First-principles data

WMoNbS6 [P1, #1] was studied in MACE-MPA-0 (machine-learned potential) (remark: doubtful: it includes the strain energy of another functional's geometry), where its mixing energy relative to NbW2S6 and NbMo2S6 in the Cm structure equals 1.741 meV per atom.